1. (100) monoclinic YFeF₆ surface (C2/m, #12), t_film = 7.9 Å: PBEsol largest on-site spin moment 3.961 Bohr magnetons
2. cubic ScNi₄Au (F4̄3m, #216): PBEsol+DMFT maximum dynamically screened moment of a d shell in the paramagnetic state 0.173 Bohr magnetons, largest instantaneous d-shell magnetic moment 1.011 Bohr magnetons
3. (001) orthorhombic ZrNiSi₂ surface (Cmcm, #63), t_film = 5.7 Å: PBEsol electron work function 4.5 eV
4. orthorhombic GaNbO₄ (gallium niobate) (Pnc2, #30), (010) face, t_film = 7.0 Å: SevenNet-l3i5 (machine-learned potential) surface energy γ 1.2 J/m2
5. rhombohedral InB₄N₄P (R3m, #160), substitutional arsenic on the phosphorus site, 14.3% As-doped: r²SCAN DOS near EF (about ±0.4 eV) 0.126 states/eV per atom
6. (112̄0) trigonal AgAuCuSn surface (P3m1, #156), t_film = 6.3 Å: rev-vdW-DF2 electron work function 4.6 eV
7. cubic CsRbNbI₆ (F4̄3m, #216): vdW-DF3-opt1 mean atomic volume 40 Å3/atom
8. monoclinic Pb₂SSe (Cm, #8): WC (remark: doubtful: it includes the strain energy of another functional's geometry) E_f -0.5 eV atom⁻¹
9. (100) tetragonal ScNiC₂ surface (P4/nmm, #129), t_film = 10.0 Å: r2SCAN+rVV10 electron work function 3.8 eV
10. WMo3Se4Te4 (Pmm2), Ta substituting for Mo (site 3 of 3), 1 in 6: HSE06 (remark: doubtful: it includes the strain energy of another functional's geometry) energy of substitution -0.2 eV
11. tetragonal Sr₄Au₂N (I4/mmm, #139): PBEsol (remark: without LO-TO splitting) highest-frequency Γ mode without LO–TO splitting 299 cm-1
12. monoclinic Cu₂HgSiSeSTe₂ (Cm, #8): HSE06 density ρ 6.045 g/cm³, average nearest-neighbor distance 2.364 Å, unit-cell edge length a 8.462 Å, lattice constant b 8.428 Å, c lattice constant 6.980 Å, conventional-cell β 127.2 deg
13. rhombohedral Cs₅CuAs₂ (R3̄m, #166): PBEsol direction-averaged hole mass mh (harmonic mean) 0.710 m0, polycrystalline shear modulus in the Voigt-Reuss-Hill approximation 6.38 GPa, E_Hill 17.00 GPa, C11 30.67 GPa, C12 13.96 GPa
14. cubic Ra₂YOsO₆ (Fm3̄m, #225), substitutional sulfur on the oxygen site, 1/18 substitution: r2SCAN+D3(BJ) (remark: not the ground state) energy of substitution 3.4 eV
15. Mo₂SSeTe₂, neutral vacant tellurium site (site 2 of 2) in a sheet, 36-atom simulation cell, with respect to the elemental phases: HSE06 formation energy E_f 2.3 eV
16. WPt2 (Immm), (010) surface, 7.9 Å film: LDA electron work function 5.5 eV
17. orthorhombic Cu₂HgSiS₄ (Pmn2₁, #31): LC-ωPBE theoretical width of the largest electronic gap close to EF 6.739 eV, theoretical occupied-unoccupied gap 6.739 eV
18. johachidolite (CaAlB₃O₇), neutral vacant calcium site, 48-atom simulation cell, with respect to the elemental phases: PBEsol formation energy E_f 10.4 eV
19. Mn3N2, (101) film, about 11 Å thick, with Fe for the outermost Mn: PBEsol (remark: doubtful) net spin moment 0.7 μB per atom
20. (0001) hexagonal Ca₃Sn surface (P6₃/m, #176), t_film = 11.0 Å: PBEsol surface energy γ 0.7 J/m2
21. Y3Sc2GaN6 (Cm), neutral Sc-on-Y antisite (site 2 of 3), 36-atom cell: WC theoretical width of the largest electronic gap close to EF 0.640 eV, theoretical occupied-unoccupied gap 0.640 eV
22. orthorhombic AgNCO (Cmcm, #63), substitutional iron on the silver site, 1/8 substitution: HSE06 (remark: doubtful: it includes the strain energy of another functional's geometry) energy of substitution 0.1 eV
23. tetragonal copper cadmium germanium selenide, substitutional gallium on the germanium site, 1/4 substitution: r2SCAN+rVV10 (remark: doubtful: it includes the strain energy of another functional's geometry) energy of substitution -0.8 eV
24. RbScO2, (110) film, about 10 Å thick (on the ordered crystal's own axes), with Cs for the outermost Rb: PBEsol EA 1.4 eV